First-principles data

Calculations on La3Fe7Ga2 in R-3m, No. 166 with DFT (r2SCAN) yield a calculated band gap of 0.00 eV.

Calculations on C20H12Cl2N2 in P-1, No. 2 with hybrid DFT (HSE06) yield a calculated band gap of 3.27 eV.

Calculations on C2H12GaN2O11P3 in Cc with r2SCAN+rVV10 yield a calculated band gap of 5.71 eV.

Calculations on AgSbSiO5 in Pnna, No. 52 with hybrid DFT (HSE06) yield a calculated band gap of 3.61 eV.

With hybrid DFT (HSE06), we obtain for TlMn2SbCl8 in C2/m a calculated band gap of 3.21 eV.

With GW (G₀W₀@r2SCAN), we obtain for CaAgVO4 in Pnma, No. 62 a calculated band gap of 4.13 eV.

Calculations on KClF6 in R-3, No. 148 with hybrid DFT (HSE06) yield a calculated band gap of 4.49 eV.

Calculations on Sr2Pt(OH)8 in P21/c, No. 14 with GW (G₀W₀@r2SCAN) yield a calculated band gap of 5.78 eV.

Calculations on Pt5SnSb in P4/mmm, No. 123 with DFT (r2SCAN) yield a calculated band gap of 0.00 eV.

With hybrid DFT (HSE06), we obtain for Na3TbHo2S6 in C2/m (remark: 4f levels left out) a calculated band gap of 3.21 eV.

Calculations on YMg14Mn in P-6m2, No. 187 with DFT (r2SCAN) yield a calculated band gap of 0.00 eV.

Calculations on GaAsO3 in R3m with hybrid DFT (HSE06) yield a calculated band gap of 4.42 eV.